1. (11-20) caesium hexafluoroantimonate surface (No. 148), 4.1 Å thin film: GGA-PBE average distance from each atom to its closest neighbor 2.060 Å, distance between the top and bottom atomic planes of the slab 2.682 Å, shortest nearest-neighbor distance 1.920 Å
2. (010) orthorhombic KCNS surface, 13.1 Å thin film: r²SCAN average distance from each atom to its closest neighbor 1.714 Å, distance between the top and bottom atomic planes of the slab 12.09 Å, shortest nearest-neighbor distance 1.174 Å
3. (11-20) CoPd surface (No. 187), 5.3 Å thin film: GGA-PBEsol average distance from each atom to its closest neighbor 2.397 Å, distance between the top and bottom atomic planes of the slab 4.109 Å, shortest nearest-neighbor distance 2.293 Å
4. (111) Ti3Ag surface (No. 221), 11.7 Å thin film: GGA-PBEsol average distance from each atom to its closest neighbor 2.803 Å, distance between the top and bottom atomic planes of the slab 9.320 Å, shortest nearest-neighbor distance 2.784 Å
5. metallic lithium, film, in (0001) orientation,, t ≈ 10 Å, outermost Li atoms replaced with Sc: GGA-PBEsol average distance from each atom to its closest neighbor 3.053 Å, distance between the outermost atomic planes 7.779 Å, distance from a substituent to the closest unsubstituted atom of the slab 3.118 Å
6. (110) Fe2CoNi surface (No. 47), 6.2 Å thin film: GGA-PBE average distance from each atom to its closest neighbor 2.417 Å, distance between the top and bottom atomic planes of the slab 4.210 Å, shortest nearest-neighbor distance 2.361 Å
7. (001) yttrium orthochromite surface (No. 62), 7.8 Å thin film: GGA-PBEsol (remark: not the ground state) average distance from each atom to its closest neighbor 1.987 Å, distance between the top and bottom atomic planes of the slab 6.849 Å, shortest nearest-neighbor distance 1.883 Å
8. (010) ordered Hf0.5Zr0.5N surface (No. 12), 8.0 Å thin film: GGA-PBEsol average distance from each atom to its closest neighbor 2.159 Å, distance between the top and bottom atomic planes of the slab 6.243 Å, shortest nearest-neighbor distance 2.120 Å